sodium telluride (Na₂Te) (space group Fm3̄m, No. 225)
functional: GW (G0W0@PBE)
computed min. direct gap: 3.400 eV